Computed values

InGaZnO4 with an amorphous structure, O atom (bonded to 1 Ga and 2 Zn; 2.55 Å from the defect) at interstitial H (charge -1; as H on metal; nearest metals Zn at 1.7 Å, Zn at 1.7 Å, Zn at 2.6 Å, Zn at 2.8 Å and Zn at 3.3 Å) / LAK on r2SCAN geometries (remark: such values missed their lab check; a learned potential made the glass; usually not the lowest form at this charge; includes a lasting rearrangement of the glass) / nuclear quadrupole coupling constant C_Q of ¹⁷O: 5.57 MHz